[DFT-PBEsol] RbRhSe₂ (R3̄m, No. 166): electron effective mass m* = 0.26 mₑ
[TM] K₃Sc₃Te₅Se (Cm, No. 8) (remark: doubtful): electron effective mass m* = 0.62 mₑ
[vdW-DF-C09] Ga₂Al₂Te₃Se₃ (Cm, No. 8): electron effective mass m* = 0.33 mₑ
[DFT (r2SCAN)] InAl₄BP₆ (P3m1, No. 156): electron effective mass m* = 0.17 mₑ
[DFT (LDA)] Zn₂Ge₂P₂SbAs (P1, No. 1): electron effective mass m* = 0.03 mₑ
[DFT-PBEsol] Hf₂Nb₅VS₁₂ (P1, No. 1): electron effective mass m* = 0.49 mₑ
[DFT-PBEsol] Sr2TeH2 (I4/mmm) (remark: doubtful): electron effective mass m* = 0.37 mₑ
[AM05] Mg₂AuGaSe₄ (I4̄2m, No. 121): electron effective mass m* = 0.11 mₑ